First-principles data

MACE-MPA-0 (machine-learned potential) gives Pb₅SnZnSe₇ (R3m, no. 160) a heat of formation of -0.51 eV atom⁻¹.

HSE06 hybrid DFT predicts that Co₄Ga (I4/m, no. 87) (ferromagnetic configuration) (remark: doubtful: it includes the strain energy of another functional's geometry) has a heat of formation of -0.16 eV atom⁻¹.